DFT results

Formula  Symmetry  Method  Remark  ρ [g cm⁻³]
V3O4F2  P2_1  r2SCAN+U  -  4.44
Rb3TlF6  I4/mmm  r2SCAN  -  4.21
La3Ir  Pnma  r2SCAN  elastically unstable  7.94
Ag2AuF3  C2/m  r2SCAN  -  8.48